MoOCl4* → MoCl4* + O* on Mo(321) precovered with 10.8 H/nm² (supercell area of 1.11 nm²) was studied in harmonic transition-state theory on rev-vdW-DF2 (remark: this method missed its lab check on clean surfaces' barriers; the barrier may be too high, as the path starts above the reactants' lowest state; the layer rearranges into a higher form than its reference, and a lower one may exist; may be too fast, as any rise to the separated fragments isn't counted; further bonds break past the saddle), where its log10 of the reactive sticking coefficient at 300 °C, neglecting site blocking by the layer equals 0.0.
Within harmonic transition-state theory on RPBE//rev-vdW-DF2, the reaction Rh(cod)(Cp)* → Rh(cyclo[CCHCHCHCH])(cod)* + H* on Rh(111) precovered with 5.1 H per nm² (1.57 nm² cell, cod: 1,5-cyclooctadiene) (remark: the barrier may be too high, as the path starts above the reactants' lowest state; any barrier to entering the layer is left out; may be too fast, as any rise to the separated fragments isn't counted) is found to have a log10 of the reactive sticking coefficient at 300 °C, neglecting site blocking by the layer of -11.6.
Within harmonic transition-state theory on rev-vdW-DF2, the reaction Ru(dmpd)2* → Ru(CH3C(CH)CHC(CH2)CH3)(dmpd)* + H* on Ru(0001) precovered with 10.1 H per nm² (1.59 nm² cell, dmpd: 2,4-dimethylpentadienyl) (remark: this method missed its lab check on clean surfaces' barriers; the barrier may be too high, as the path starts above the reactants' lowest state; the search may have missed a lower arrangement of the layer; any barrier to entering the layer is left out; only an estimate, as no saddle converged; may be too fast, as any rise to the separated fragments isn't counted) is found to have a log10 of the reactive sticking coefficient at 300 °C, neglecting site blocking by the layer of -1.1.
Within harmonic transition-state theory on r2SCAN+rVV10//rev-vdW-DF2, the reaction Ir(MeCp)(chd)* → Ir(cyclo[CH2CHCHCHCHCH])(MeCp)* + H* on Ir(111) precovered with 7.4 O per nm² (1.61 nm² cell, chd: 1,3-cyclohexadiene) (remark: the same calculation in rev-vdW-DF2 missed its lab check on clean surfaces' barriers; any barrier to entering the layer is left out; may be too fast, as any rise to the separated fragments isn't counted) is found to have a log10 of the reactive sticking coefficient at 300 °C, neglecting site blocking by the layer of 0.0.